Calculated properties

a mean-field microkinetic model on r²SCAN+rVV10//rev-vdW-DF2 (worse than guessing on published processes) gives thermal ALD of NiAl on Al-terminated NiAl(100) from Ni(tmeda)Cl2, then Al(N(CH3)2)3, then H2 (doses: 10 Pa for 2 s then 100 Pa for 10 s then 100 Pa for 10 s, with 5 s purges, tmeda: tetramethylethylenediamine) (remark: this model missed its lab check; growth from the precursor alone may be false; the precursor already loosens a ligand as it lands; the model has no sink for the precursor's carbon, so any that stays limits growth; the precursor may be bound too weakly, as this method favours another spin; saturation is unsure, as dense layers rebuild the surface; the cycles deposit an excess of the co-reactant's metal, off the film's composition, with solid C favoured; the amount may depend on the film's assumed reach; the co-reactant alone keeps depositing its own metal) a net Al loading per cycle at T = 400 °C of 250 atoms/nm² and a net Ni loading per cycle at T = 400 °C of 20 atoms/nm².
a mean-field microkinetic model on RPBE//rev-vdW-DF2 (worse than guessing on published processes) gives RhAl-on-RhAl(110) thermal ALD (Al/Rh-terminated starting surface, Rh(CH2CHCH2)3 pulse, then Al(CH3)2Cl pulse, then H2 pulse) (doses: 10 Pa for 2 s then 100 Pa for 10 s then 100 Pa for 10 s, with 5 s purges) (remark: this model missed its lab check; the model has no sink for the precursor's carbon, so any that stays limits growth; no growth of RhAl; that may be false, as this functional puts deposition too far uphill) a net Al loading per cycle at T = 400 °C of 0.026 atoms/nm² and a net Rh loading per cycle at T = 400 °C of 0.00 atoms/nm².
a mean-field microkinetic model on RPBE//rev-vdW-DF2 (worse than guessing on published processes) gives thermal ALD of CuAl on Al/Cu-terminated η2-CuAl(001) (axes b < c < a) from [Cu(iPr-amd)]2, then Al(CH3)3, then H2 (doses: 10 Pa for 2 s then 100 Pa for 10 s then 100 Pa for 10 s, with 5 s purges, iPr-amd: N,N'-diisopropylacetamidinate) (remark: this model missed its lab check; growth from the precursor alone may be false; the precursor already loosens a ligand as it lands; the model has no sink for the precursor's carbon, so any that stays limits growth; saturation is unsure, as dense layers rebuild the surface; growth, off the film's composition, with solid C favoured; the co-reactant alone keeps depositing its own metal) a net Al loading per cycle at T = 400 °C of 15 atoms/nm² and a net Cu loading per cycle at T = 400 °C of 0.37 atoms/nm².
a mean-field microkinetic model on RPBE//rev-vdW-DF2 (worse than guessing on published processes) predicts that thermal ALD of RuAl on Al/Ru-terminated RuAl(110) from RuF5, then Al(CH3CH(CH2)CH3)3 (doses: 10 Pa for 2 s then 100 Pa for 10 s, with 5 s purges) (remark: this model missed its lab check; no growth of RuAl; that may be false, as this functional puts deposition too far uphill) has a net Al loading per cycle at T = 300 °C of 0.00 atoms/nm², a net Ru loading per cycle at T = 300 °C of 0.00 atoms/nm², a net Al loading per cycle at T = 400 °C of 0.00 atoms/nm² and a net Ru loading per cycle at T = 400 °C of 0.00 atoms/nm².
a mean-field microkinetic model on rev-vdW-DF2 (worse than guessing on published processes) predicts that thermal ALD of CuAl2 on Al/Cu-terminated θ-CuAl2(101) from Cu(hfac)2, then Al(CH3CH(CH2)CH3)3 (doses: 10 Pa for 2 s then 100 Pa for 10 s, with 5 s purges, hfac: hexafluoroacetylacetonate) (remark: this model missed its lab check; the precursor already loosens a ligand as it lands; the model has no sink for the precursor's carbon, so any that stays limits growth; saturation is unsure, as dense layers rebuild the surface; no growth of CuAl2, with solid C favoured; that may be false, as this functional puts deposition too far uphill; the co-reactant alone keeps depositing its own metal) has a net Al loading per cycle at T = 200 °C of 0.00 atoms/nm², a net Cu loading per cycle at T = 200 °C of 0.00 atoms/nm², a net Al loading per cycle at T = 300 °C of 0.00 atoms/nm², a net Cu loading per cycle at T = 300 °C of 0.00 atoms/nm², a net Al loading per cycle at T = 400 °C of 0.00 atoms/nm² and a net Cu loading per cycle at T = 400 °C of 0.00 atoms/nm².
a mean-field microkinetic model on RPBE//rev-vdW-DF2 (worse than guessing on published processes) gives thermal Ni2Al3 ALD on Al-terminated Ni2Al3(10-11) with the amidinate precursor Ni(Me-amd)2 followed in turn by the co-reactants Al(CH3)3 and H2 (doses: 10 Pa for 2 s then 100 Pa for 10 s then 100 Pa for 10 s, with 5 s purges, Me-amd: N,N'-dimethylacetamidinate) (remark: this model missed its lab check; growth from the precursor alone may be false; the precursor already loosens a ligand as it lands; the model has no sink for the precursor's carbon, so any that stays limits growth; saturation is unsure, as dense layers rebuild the surface; the cycles deposit an excess of the co-reactant's metal, with solid C favoured; the co-reactant alone keeps depositing its own metal) a net Al loading per cycle at T = 400 °C of 26 atoms/nm² and a net Ni loading per cycle at T = 400 °C of 0.13 atoms/nm².
a mean-field microkinetic model on rev-vdW-DF2 (worse than guessing on published processes) predicts that thermal ALD of ZrAl3 from ZrBr4 followed by AlCl3 and then H2 on the Al-terminated D023 ZrAl3(110) surface (doses: 10 Pa for 2 s then 100 Pa for 10 s then 100 Pa for 10 s, with 5 s purges) (remark: this model missed its lab check; no growth of ZrAl3; that may be false, as this functional puts deposition too far uphill) has a net Al loading per cycle at T = 100 °C of -0.0093 atoms/nm² and a net Zr loading per cycle at T = 100 °C of 0.00 atoms/nm².
a mean-field microkinetic model on rev-vdW-DF2 (worse than guessing on published processes) predicts that thermal atomic layer deposition of Al3Ta from Ta(CH3O)5, followed by AlCl3 and then H2, on the Al-terminated Al3Ta(110) surface (doses: 10 Pa for 2 s then 100 Pa for 10 s then 100 Pa for 10 s, with 5 s purges) (remark: this model missed its lab check; the model has no sink for the precursor's carbon, so any that stays limits growth; saturation is unsure, as dense layers rebuild the surface; no growth of Al3Ta, with solid Al2O3 favoured; that may be false, as this functional puts deposition too far uphill) has a net Al loading per cycle at T = 100 °C of -0.074 atoms/nm² and a net Ta loading per cycle at T = 100 °C of 0.044 atoms/nm².